Calculated properties

Crystal	Space group	System	Functional	Remark	Result
the gas-phase reaction AlH3(N(CH3)3) → AlH2(N(CH3)3) + H	-	-	a collision-limit estimate on ωB97M-V//PBE0-D3(BJ) with Lindemann falloff	not checked against measurements	lg(k_upper / s⁻¹) at 300 °C, 100 Pa of N₂ -17.5
isolated AlN(11-20) slab of 10 cation planes built from the P6_3mc wurtzite phase	-	-2% in-plane biaxial strain, unpassivated	r2SCAN+rVV10	not checked against measurements	out-of-plane distance between metal-ion layers 1 and 2, numbered from each free surface and averaged over the two 1.366 Å; out-of-plane distance between metal-ion layers 2 and 3, numbered from each free surface and averaged over the two 1.626 Å; out-of-plane distance between metal-ion layers 3 and 4, numbered from each free surface and averaged over the two 1.558 Å; out-of-plane distance between metal-ion layers 4 and 5, numbered from each free surface and averaged over the two 1.578 Å; out-of-plane distance between metal-ion layers 5 and 6, numbered from each free surface and averaged over the two 1.569 Å
the reaction Al(CH3)2Cl* → Al(CH3)2* + Cl* on Al-terminated θ-CuAl2(001) precovered with 21.9 Cu per nm²	-	1.46 nm² cell	harmonic transition-state theory on r2SCAN+rVV10//rev-vdW-DF2	the same calculation in rev-vdW-DF2 missed its lab check on clean surfaces' barriers; the layer has a lower arrangement that the search missed; the barrier may be too high, as the path starts above the reactants' lowest state; the surface itself rearranges; counts from the reactant's rearranged layer; the top may be too high, as its layer is in a higher form than the reactant's; the layer is metastable	log10 of the reactive sticking coefficient at 300 °C 0.0
YF₃ (010) surface	-	reaction Y* + 3 F* + HCl(g) → Y vacancy + YF2Cl(g) + HF(g) at a top Y atom (originally bonded to 8 F), 1.66 nm² supercell	RPBE//r2SCAN+rVV10	r2SCAN+rVV10 missed its lab check on which materials etch	total reaction energy per atom removed 3.56 eV
the reaction Mo(NH2)F3* → Mo(HF)(NH)F2* on Mo/N-terminated β-Mo2N(001)	-	-	RPBE//rev-vdW-DF2	this method puts whole depositions too far uphill	ΔE_r (each adsorbed species calculated separately) 1.99 eV
ring-opening reaction of cyclo[C(CHC)CHCHCHCH]* to adsorbed CHCHCHCHCCHC over Ir(111)	-	-	RPBE//rev-vdW-DF2	-	reaction barrier measured from the adsorbed reactant 1.26 eV
alpha-Al₂O₃	R-3c, #167	substitutional Se on the O site (Se(O)), net spin 1 μB at charge +3 and 0 μB at charge +2, in a metastable form at charge +3 and +2	HISS	one charge is never the lowest (negative U); such values missed their lab check	reorganisation energy λ for q = +3, starting at the q = +2 equilibrium geometry 2.19 eV; reorganisation energy λ for q = +2, starting at the q = +3 equilibrium geometry 2.43 eV
a-InGaZnO (In:Ga:Zn = 4:2:3)	-	O atom (bonded to 3 In and 1 Ga; 2.78 Å from the defect) at an O vacancy holding one H (charge -1; as H on metal; the missing O was bonded to 2 In and 1 Ga; nearest metals Ga at 1.7 Å, In at 2.1 Å, Zn at 2.7 Å, In at 3.4 Å and Zn at 3.5 Å)	LAK on r2SCAN geometries	such values missed their lab check; a learned potential made the glass; it may ionize in a larger cell; metals trap two of the electrons, and in HSE06 such forms are almost never as stable as charge +1; includes a lasting rearrangement of the glass	¹⁷O NMR quadrupolar coupling parameter C_Q -2.11 MHz
anatase TiO2	I41/amd	B migration by the interstitial mechanism, path: the lowest for long-range travel, charge +3	r2SCAN meta-GGA	not checked against measurements	diffusion barrier at -1.5% volume change under isotropic (hydrostatic) strain 1.189 eV; diffusion barrier at +1.5% volume change under isotropic (hydrostatic) strain 1.116 eV; migration barrier E_m (ε_biaxial = -2%, (001) plane) 1.259 eV; migration barrier E_m (ε_biaxial = +2%, (001) plane) 0.974 eV; lowest migration barrier over all orientations with uniaxial stress along [100] giving -1% strain 1.188 eV; lowest migration barrier over all orientations with uniaxial stress along [100] giving +1% strain 1.133 eV
cubic LiAl₃	Pm-3m, #221	complex of one Al atom on an Li site and one Li vacancy	r2SCAN meta-GGA	this method missed its lab check on diffusion in compounds	effective energy of formation of the defect at 300 °C, stoichiometric crystal 0.89 eV
Si₂₇C₁₈O₄₅H₅₄ model of organosilicate glass (SiCOH) with a methyl-to-silicon ratio of 2:3	-	reaction Si-O + HF → Si-F + H-O of one molecule with one Si-O bond, in the product state after cleavage of one typical Si–O bond (length 1.61 Å, Si–O–Si angle 145°, Si center bound to 4 O, departing O to 2 Si)	r2SCAN+rVV10	the glass is a bond-switching model	Bader atomic charge Q of the attacked silicon centre 3.27 e; q_Bader(leaving O) -1.46 e; Bader charge of the molecule-derived F -0.86 e; Bader charge of the transferred hydrogen 0.65 e
reaction chd* → cyclo[CH2CHCHCHCHCH]* + H* on Al-terminated Al3Ti(110)	-	chd: 1,3-cyclohexadiene	harmonic transition-state theory on rev-vdW-DF2	this method missed its lab check on barriers	log10 of the forward rate constant in s⁻¹ at 200 °C 5.1; log10 of the forward rate constant in s⁻¹ at 300 °C 6.5; log10 of the forward rate constant in s⁻¹ at 400 °C 7.5; log10 k_b (s⁻¹ per site, unit coverages) at 300 °C 6.9; log10 of the reactive sticking coefficient at 300 °C -3.7
β-Si₃N₄(0001) surface with 6.0 NH₂ and 6.0 NH groups per nm²	-	surface N atom (bonded to 2 Si, and to Zr of the adsorbate; 1.4 Å below the adsorbate-free surface's top heavy atom) beside the adsorbed product of the step N-ZrCl3* + NH3 → N-ZrCl2(NH2)* + HCl (earlier: ZrCl4 binds at N-H and loses Cl as HCl), areal coverage of 0.67 per square nanometer	PBEsol ΔSCF on r2SCAN+rVV10 geometries	its lab check passed, but had no case like this; the product may have lower forms	N 1s core ionization energy (relative to the vacuum level of the surface with no adsorbate, calibrated using one experimental peak) 399.88 eV; N 1s binding energy shift relative to the substrate peak -0.67 eV
4H-SiC(0001) with each outermost Si atom capped by a single OH	-	reaction O-H* + SiMe3(NMe2) → O-SiMe3* + HNMe2 (SiMe3(NMe2) = (dimethylamino)trimethylsilane), surface cell area 0.98 nm²	HSE06-D3(BJ)//r2SCAN+rVV10	r2SCAN+rVV10 missed its lab check on barriers; a higher saddle may lie on the way; on the hexagonally stacked one of this polytype's two terraces	activation energy from the adsorbed state 1.64 eV; transition-state energy relative to the separated reactants 1.01 eV
gas-phase ion-pair formation e⁻ + SiMe2(SiMe3) → SiMe(SiMe3)⁺ + CH3⁻ + e⁻	-	-	B2GP-PLYP-D3(BJ)//ωB97X-D3(BJ)	not checked against measurements	thermochemical onset at 0 K 9.88 eV
vapor-phase ligand metathesis of MoF₆ with BCl₃ giving MoClF₅ and BCl₂F	-	-	PW6B95-D3(BJ)//ωB97X-D3(BJ)	not checked against measurements	enthalpy of the singlet transition state for step 1 of 2 relative to the separated reactants at 298 K 63.1 kJ mol⁻¹
B20 RuSi	-	Cu interstitial (Cuᵢ)	HSE06 hybrid DFT	an unsure finite-size correction; a lower state may be missing; this method missed its lab check on levels	ZPL for capture of a valence-band hole (initial charge state 0) 0.45 eV; relaxation energy for hole capture in charge state 0 0.08 eV; photoluminescence peak energy for radiative recombination of a valence-band hole with the defect in charge state 0 0.37 eV; FWHM at 300 K of the luminescence from hole capture by a centre of charge 0 0.15 eV
anatase cell of 8 TiO₂ units with 1 Zn and 2 Sb occupying Ti positions	-	space group P2, lowest-energy configuration sampled, fully relaxed at zero pressure, a ≤ b in the parent anatase frame, single domain, strain held fixed, 0 K	r2SCAN+rVV10 with PBEsol's Born charges and ε∞	this method missed its lab check	average static dielectric constant 26.3; static dielectric constant along a 30.4; static dielectric constant along b 30.4; static dielectric tensor component ε_cc 18.2
monoclinic HfO2	P21/c	La on Hf's site next to interstitial H, net spin 1 μB at charge -1 and 0 μB at charge -2, in a metastable form at charge -1	HISS	one charge is never the lowest (negative U); such barriers missed their lab check, and real ones can be far lower	classical activation energy for electron capture at charge -1, from the CC diagram 0.27 eV; nonradiative electron capture barrier in the Marcus approximation, charge state -1 before capture 0.27 eV
tetragonal Rh₂BaGe₂	I4/mmm, #139	r2SCAN-relaxed structure	LAK	-	average carrier speed at the Fermi level 6.45 ×10⁵ m/s
amorphous Si₂N₂O with surface coverages of 1.7 nm⁻² for NH₂, 3.4 nm⁻² for OH and 3.4 nm⁻² for NH	-	reaction O-H* + MoOCl4 → O-MoOCl3* + HCl, in-plane cell area 1.18 nm², pressure of the gas 10 Pa	transition-state theory on rev-vdW-DF2//r2SCAN+rVV10	this method missed its lab check on sticking probabilities; its edge-sharing tetrahedra may be unusually reactive; one patch of a glass that a learned potential made; the adsorbed by-product has given its proton to another atom; the slab has a lower form	log10 of the reverse rate constant in s⁻¹ at 250 °C 9.5
CF* → C* + F* on Ru(0001)	-	-	r2SCAN+rVV10//rev-vdW-DF2	the same calculation in rev-vdW-DF2 missed its lab check	reaction barrier measured from the adsorbed reactant 0.96 eV
N on O's site in amorphous Ga2O3	-	at an O site originally bonded to Ga at 1.82 Å, Ga at 1.91 Å, Ga at 1.95 Å, Fermi level at the conduction band minimum, against ½N2 and ½O2	HSE06 hybrid DFT	a learned potential made the glass; not checked against measurements, and a related check on crystals missed; a single hole may be bound too weakly; one site in one model	defect formation energy E^f[X^q] for q = 0 4.90 eV
α-AlF3(01-12) at its fivefold site	-	reaction Al* + F* + HBr(g) → AlBr* + HF(g) at a top Al atom (originally bonded to 5 F), 1.92 nm² cell	RPBE//r2SCAN+rVV10	not checked against measurements; a state may be metastable	reaction energy of ligand uptake 1.24 eV
amorphous Si4O5N2	-	one Xe atom, at one cell's bottleneck, in a ring of 6 Si, 1 N and 5 O atoms, centred 1.95 Å from the nearest atom of the undisturbed glass, closest contact Xe to O 2.69 Å, at the transition state	r2SCAN+rVV10	a learned potential made the glass	net charge on the Xe atom by Bader partitioning 0.06 e; max. glass-atom displacement 0.77 Å; strain energy E_strain of the host glass 1.81 eV
perovskite-phase SrTiO₃	-	(001) film clamped to the lattice of SrMoO3, space group Ima2, pseudocubic axes a ≤ b	DFT (PBEsol)	not checked against measurements	unit-cell edge length a 3.951 Å; b 3.951 Å; length of lattice vector c 3.844 Å; unit-cell volume per formula unit (V/Z) 60.02 Å3; mean octahedron–anion–octahedron bond angle 168.6 deg
reaction Mo(PhEt)2* → Mo(cyclo[C(CHCH3)CHCHCHCHCH])(PhEt)* + H* on Mo(110) precovered with 4.6 O per nm²	-	1.75 nm² cell, PhEt: ethylbenzene	rev-vdW-DF2	-	length of the breaking C-H bond in the transition state 1.50 Å; modulus of the imaginary harmonic frequency of the transition structure on a rigid slab 838 1/cm; total net Bader charge of the adsorbed species in the TS geometry -0.66 e; ΔZPE‡ (forward) -0.15 eV
Si	-	N–vacancy pair (N(Si)–Va(Si)), in the most stable geometry along its diffusion pathway	HSE06 hybrid DFT	the same calculation in r2SCAN missed its lab check	minimum principal component of the elastic dipole tensor for q = 0 (positive = expansive) -38.0 eV; intermediate eigenvalue of the elastic dipole tensor in charge state 0 (positive for lattice expansion) -21.3 eV; largest eigenvalue of the defect force-dipole tensor at charge 0 (positive when the defect expands the lattice) -3.2 eV
Ni(CH2CHCH2)Cp adsorbed on Si-terminated NiSi2(111)	-	-	optB88-vdW//rev-vdW-DF2	the same calculation in rev-vdW-DF2 missed its lab check	formation energy (against Ni(CH2CHCH2)Cp(g)) -1.84 eV; formation energy referenced to solid Ni and gas-phase CH₄ and H₂ 7.96 eV
Ca-substituted polar orthorhombic Hf₀.₅Zr₀.₅O₂ with Ca on 3.12% of cation sites and 1.56% of the O sites vacant to compensate it	-	in-plane lattice fixed to the polar phase's (001) plane at -3% biaxial strain, most stable orientation of this phase, one Zr₁₆Hf₁₅CaO₆₃ special quasirandom structure	r2SCAN+rVV10	not checked against measurements	computed band-gap energy (counting any defect levels) 4.0 eV
clean W(110) surface	-	F atom (in F5W; bonded to W) of the adsorbed product of the step WF6 → WF5* + F*, areal coverage of 0.88 per square nanometer	r2SCAN+rVV10	the product may have lower forms	F-W bond distance 1.91 Å; height relative to the topmost heavy atom of the surface before adsorption 4.0 Å
gas-phase reaction HF + Si(OCH3)(OSiH3)3 → CH3OH + SiF(OSiH3)3	-	second reactant: a molecular model of a methoxy group; surface modeled: silica	ωB97X-D3(BJ)	-	H–F interatomic distance for the bond that reacts in the first reactant 0.93 Å; H-F Mayer BO (reacting bond, reactant 1) 0.97; Si–O interatomic distance for the bond undergoing reaction in the second reactant 1.62 Å; second-reactant Mayer bond order for the Si–O bond that undergoes reaction 1.24; Hirshfeld charge of the reacting Si atom in the second reactant 0.6 e